Simulation summary

According to r2SCAN+rVV10 with HSE06 band edges, P42/mnm RuO2(110) on I4/mmm SrO2(001) (remark: this method failed a lab check: a barrier's change between two metals on one substrate) has an electron Schottky barrier of 3.34 eV and a hole Schottky barrier of 1.36 eV.
At the r2SCAN+rVV10 with HSE06 band edges level, Fm-3m CaF2(111) on P21/c LaVO4(010) shows a VBO (CaF₂ relative to LaVO₄) of -1.56 eV and a CBO (CaF₂ relative to LaVO₄) of 2.81 eV.
At the HSE06 + spin-orbit coupling level, the MgₓZn₁₋ₓO (x = 0.125)–CdₓZn₁₋ₓO (x = 0.1875) heterointerface on Mg₀.₁₈₇₅Zn₀.₈₁₂₅O(10−10) shows a CBO (Cd₀.₁₈₇₅Zn₀.₈₁₂₅O relative to Mg₀.₁₂₅Zn₀.₈₇₅O) of -0.582 eV, a calculated bandgap of Mg₀.₁₂₅Zn₀.₈₇₅O of 2.74 eV and a calculated bandgap of Cd₀.₁₈₇₅Zn₀.₈₁₂₅O of 1.95 eV.
According to r2SCAN+rVV10 with HSE06 band edges, a fluorite CaF₂(111)/tetragonal YPO₄(110) heterostructure, fit 2 has a VBO (CaF₂ relative to YPO₄) of -2.20 eV and a CBO (CaF₂ relative to YPO₄) of -0.576 eV.
According to r2SCAN+rVV10, P63/mmc V2GaC(0001) on P63/m Si3N4(10-10) (remark: this method failed a lab check: work of separation) has an ideal work of separation of 4.01 J/m2.
According to HSE06, Tl₆PbCd₉Te₆F₁₄ (I-4m2) has a calculated smallest direct gap of 2.01 eV and a calculated Eg (with SOC) of 1.72 eV.
At the r2SCAN+rVV10 level, hexagonal ZrNi₃(0001) grown on trigonal La₂O₃(0001) (remark: this method failed a lab check: work of separation) shows an ideal work of separation of 1.64 J/m2.
At the r2SCAN+rVV10 level, tetragonal TlSe(110) grown on monoclinic InGa₃N₄(010) [wurtzite (11-20)] shows an ideal work of separation of 0.482 J/m2, a shortest distance across the interface of 2.49 Å and a potential step due to the interface dipole of -0.829 eV.
According to r2SCAN, Ti₂Ir₅Ga (P4/mmm) has a formation enthalpy of -0.77 eV atom⁻¹.
At the r2SCAN+rVV10 level, cubic PtAl(100) grown on orthorhombic AlGaN₂(110) [wurtzite (10-10)], fit 2 shows a shortest distance across the interface of 1.90 Å and a potential step due to the interface dipole of 0.0276 eV.
At the r2SCAN+rVV10 with HSE06 band edges level, a tetragonal ZnF₂(110)/tetragonal MgF₂(110) heterostructure shows a VBO (ZnF₂ relative to MgF₂) of 0.810 eV and a CBO (ZnF₂ relative to MgF₂) of -2.67 eV.
At the r2SCAN+rVV10 with HSE06 band edges level, a trigonal SiO₂(01-11)/monoclinic MgV₂O₆(001) heterostructure shows a VBO (SiO₂ relative to MgV₂O₆) of -0.341 eV and a CBO (SiO₂ relative to MgV₂O₆) of 3.54 eV.